When SiHCH₂CHCH₂* → SiCH₂CHCH₂* + H* on the Si-terminated NiSi₂(111) surface is calculated with harmonic transition-state theory on optB88-vdW//rev-vdW-DF2 (remark: the same calculation in rev-vdW-DF2 missed its lab check on barriers), the log10(k_f/s⁻¹) at 200 °C is 5.6, the log10(k_f/s⁻¹) at 300 °C is 6.9, the log10(k_f/s⁻¹) at 400 °C is 7.8 and the lg(k_rev/s⁻¹) at 300 °C, site-normalised, unit coverages is 7.9.

When the decomposition of chemisorbed or physisorbed CH₃C(CH₂)CH₂ to surface-bound CH₃C(CH)CH₂ and H on Al/Ni-terminated NiAl(110) is calculated with harmonic transition-state theory on optB88-vdW//rev-vdW-DF2 (remark: the same calculation in rev-vdW-DF2 missed its lab check on barriers), the log10(k_f/s⁻¹) at 200 °C is 3.5, the log10(k_f/s⁻¹) at 300 °C is 5.0, the log10(k_f/s⁻¹) at 400 °C is 6.1 and the lg(k_rev/s⁻¹) at 300 °C, site-normalised, unit coverages is 6.8.

When the reaction CH3C(NH)NH2* → CH3C(N)NH2* + H* on Al/Co-terminated CoAl(110) is calculated with harmonic transition-state theory on r²SCAN+rVV10//rev-vdW-DF2 (remark: the same calculation in rev-vdW-DF2 missed its lab check on barriers; the slab's lower magnetic state isn't used), the log10(k_f/s⁻¹) at 200 °C is 8.5, the log10(k_f/s⁻¹) at 300 °C is 9.3, the log10(k_f/s⁻¹) at 400 °C is 9.9, the lg(k_rev/s⁻¹) at 300 °C, site-normalised, unit coverages is 0.5 and the log10 of the reactive uptake coefficient per gas-surface collision at T = 300 °C is 0.0.

When the reaction Al(N(CH3)2)(CH3)2* → Al(CH3)2* + N(CH3)2* on Mo(321) is calculated with harmonic transition-state theory on r²SCAN+rVV10//rev-vdW-DF2 (remark: the same calculation in rev-vdW-DF2 missed its lab check on barriers), the log10(k_f/s⁻¹) at 200 °C is 11.9, the log10(k_f/s⁻¹) at 300 °C is 12.1, the log10(k_f/s⁻¹) at 400 °C is 12.3, the lg(k_rev/s⁻¹) at 300 °C, site-normalised, unit coverages is 4.7 and the log10 of the reactive uptake coefficient per gas-surface collision at T = 300 °C is 0.0.

When the elementary step CF₃CO* → CF₃* + CO* on Rh(111) in the presence of 4.0 preadsorbed CO per nm² (periodic surface cell of 1.01 square nanometres) is calculated with harmonic transition-state theory on r²SCAN+rVV10//rev-vdW-DF2 (remark: the same calculation in rev-vdW-DF2 missed its lab check on clean surfaces' barriers; the slab's lower magnetic state isn't used), the log10(k_f/s⁻¹) at 200 °C is -1.4, the log10(k_f/s⁻¹) at 300 °C is 1.2, the log10(k_f/s⁻¹) at 400 °C is 3.1 and the lg(k_rev/s⁻¹) at 300 °C, site-normalised, unit coverages is -7.0.

We ran harmonic transition-state theory on rev-vdW-DF2 on the decomposition of chemisorbed or physisorbed CH₂CH to surface-bound CH₂C and H on Al/Sc-terminated Al₃Sc(111) (remark: this method missed its lab check on barriers) and found that its log10(k_f/s⁻¹) at 200 °C is 3.8, its log10(k_f/s⁻¹) at 300 °C is 5.5, its log10(k_f/s⁻¹) at 400 °C is 6.8 and its lg(k_rev/s⁻¹) at 300 °C, site-normalised, unit coverages is 3.6.

We ran harmonic transition-state theory on r²SCAN+rVV10//rev-vdW-DF2 on the reaction Al(N(CH3)2)2F* → Al(N(CH3)2)2* + F* on Al-terminated Al3Ta(110) (remark: the same calculation in rev-vdW-DF2 missed its lab check on barriers) and found that its log10(k_f/s⁻¹) at 200 °C is 3.7, its log10(k_f/s⁻¹) at 300 °C is 5.4, its log10(k_f/s⁻¹) at 400 °C is 6.6, its lg(k_rev/s⁻¹) at 300 °C, site-normalised, unit coverages is 12.2 and its log10 of the reactive uptake coefficient per gas-surface collision at T = 300 °C is 0.0.

We ran harmonic transition-state theory on r²SCAN+rVV10//rev-vdW-DF2 on the surface step CH₃CH(CH₃)NCHCNC(CH₃)CH₃* + O* → CH₃CH(CH₃)NCHCNC(CH₂)CH₃* + OH* on the (111) face of nickel (remark: the same calculation in rev-vdW-DF2 missed its lab check on barriers; its magnetic state may differ from rev-vdW-DF2's) and found that its log10 k_fwd (s⁻¹ per site, unit coverages) at 200 °C is 5.5, its log10 k_fwd (s⁻¹ per site, unit coverages) at 300 °C is 6.6, its log10 k_fwd (s⁻¹ per site, unit coverages) at 400 °C is 7.5 and its lg(k_rev/s⁻¹) at 300 °C, site-normalised, unit coverages is 7.2.

We ran harmonic transition-state theory on rev-vdW-DF2 on the reaction Ru(C2H5)Cp(CO)2* + O* → Ru(CH3CH)Cp(CO)2* + OH* on Ru(10-11) (remark: this method missed its lab check on barriers) and found that its log10 k_fwd (s⁻¹ per site, unit coverages) at 200 °C is -1.8, its log10 k_fwd (s⁻¹ per site, unit coverages) at 300 °C is 0.7, its log10 k_fwd (s⁻¹ per site, unit coverages) at 400 °C is 2.5 and its lg(k_rev/s⁻¹) at 300 °C, site-normalised, unit coverages is -7.7.

When the reaction CuCl* → Cu* + Cl* on Cu(111) is calculated with harmonic transition-state theory on r²SCAN+rVV10//rev-vdW-DF2 (remark: the same calculation in rev-vdW-DF2 missed its lab check on barriers; it probably has a faster way to split), the log10(k_f/s⁻¹) at 200 °C is 10.4, the log10(k_f/s⁻¹) at 300 °C is 10.8, the log10(k_f/s⁻¹) at 400 °C is 11.0, the lg(k_rev/s⁻¹) at 300 °C, site-normalised, unit coverages is 11.2 and the log10 of the reactive uptake coefficient per gas-surface collision at T = 300 °C is 0.0.

When the CH₃CH(CH₂)CH₃* → CH₃CH(CH)CH₃* + H* step on the Al-terminated γ-TiAl(110) slab is calculated with harmonic transition-state theory on RPBE//rev-vdW-DF2, the log10(k_f/s⁻¹) at 200 °C is 0.0, the log10(k_f/s⁻¹) at 300 °C is 2.1, the log10(k_f/s⁻¹) at 400 °C is 3.6 and the lg(k_rev/s⁻¹) at 300 °C, site-normalised, unit coverages is 2.7.

We ran harmonic transition-state theory on r²SCAN+rVV10//rev-vdW-DF2 on the reaction cyclo[CH2CH2CH2CHCH2CH2CHCH]* → cod* + H* on Si-terminated IrSi(011) (axes b < a < c) (cod: 1,5-cyclooctadiene) (remark: the same calculation in rev-vdW-DF2 missed its lab check on barriers) and found that its log10(k_f/s⁻¹) at 200 °C is 3.2, its log10(k_f/s⁻¹) at 300 °C is 4.9, its log10(k_f/s⁻¹) at 400 °C is 6.1 and its lg(k_rev/s⁻¹) at 300 °C, site-normalised, unit coverages is 6.5.